Calculated properties

Q: What does DFT (r2SCAN) give for Co1 O2 Sr1 in Pca2_1?
A: The formation energy is -2.02 eV per atom.

Task: estimate the r2SCAN+rVV10 result for OsSbTe in P21.
Answer: formation energy -0.14 eV per atom

Q: What does r2SCAN+rVV10 give for IrSb in P63/mmc (no spin)?
A: The formation energy is -0.22 eV per atom.

Task: estimate the DFT (r2SCAN) result for ordered Sc0.5In0.5N in P2/m.
Answer: formation energy -0.94 eV per atom

Q: What does r2SCAN+rVV10 give for K2 Nb1 Se3 in C2/m?
A: The formation energy is -1.16 eV per atom.

Task: estimate the DFT (r2SCAN) result for Al1 Ge2 Mn2 in Cmmm.
Answer: formation energy -0.13 eV per atom

Q: What does DFT (r2SCAN) give for Cs2 Sn1 Zn1 in Cmcm?
A: The formation energy is -0.26 eV per atom.

Q: What does r2SCAN+rVV10 give for Pd2 S1 in I4_1/amd?
A: The formation energy is -0.29 eV per atom.

Q: What does r2SCAN+rVV10 give for Cu3AgPO2 in P1?
A: The formation energy is -0.77 eV per atom.

Q: What does DFT (r2SCAN) give for Al1 In1 Sn1 in P6_3/mmc?
A: The formation energy is 0.19 eV per atom.

Q: What does DFT (r2SCAN) give for Al1 B1 Co1 in I4/mmm?
A: The formation energy is -0.07 eV per atom.

Experimentally, Ga1 Se1 (phase not stated) has a formation enthalpy of -146.4 kJ/mol (298 K).
Task: estimate the vdW-DF-cx result for Ga1 Se1 in C2.
Answer: formation energy -0.47 eV per atom